First-principles data

We ran PBE on rhombohedral PtFeSi₄ (No. 166) (on the lattice of FeNiSi4) and found that its electronic DOS in a window of about ±0.2 eV centered on the Fermi energy is 0.388 states/eV per atom.